Simulation summary

* (100) Pd2GeSi surface (Pmn21, #31), film thickness 3.5 Å: PBEsol surface energy 1.34 J/m2